When interfacial S occupying an Ge-or-Si site in the C49-TiSi2(010)/Si0.5Ge0.5(001) contact (1.62×10¹⁴ per cm²) is calculated with r²SCAN (remark: a nearly equal site gives another shift; a lone dopant may differ; an idealized interface; this method failed its lab check), the energy of an interstitial in bulk Si0.5Ge0.5 relative to the main interface site is 3.36 eV, the substitutional impurity energy on the germanium site in the bulk region of Si0.5Ge0.5, referenced to the principal interface site is 3.15 eV, the energy change on moving the dopant from the main interface site to the Ge site in the sixth atomic layer on the Si0.5Ge0.5 side is 3.08 eV, the E(Si site, Si0.5Ge0.5 atomic layer 3) − E(main interface site) is 2.05 eV, the ΔE vs. main interface site (Si site, Si0.5Ge0.5 atomic layer 1) is 1.34 eV and the E(X_Si, first atomic layer of C49-TiSi2) − E(X, main interface site) is 0.00 eV. We ran r2SCAN+rVV10 with HSE06 band edges on the AuIn2 (111)/monolayer WSSe (Se side down) junction (remark: this method failed a lab check: a barrier's change between two contacts, against spectra) and found that its electron Schottky barrier is 0.835 eV and its hole Schottky barrier is 1.095 eV. When silver in contact with AlGaN2 (0001) is calculated with r2SCAN with HSE06 band edges (remark: this method failed its lab check), the electron Schottky barrier is 1.61 eV and the hole Schottky barrier is 2.57 eV. When TiCu2Al in contact with In2AsP (110) is calculated with r2SCAN with HSE06 band edges (remark: this method failed its lab check), the electron Schottky barrier is -0.14 eV and the hole Schottky barrier is 0.89 eV.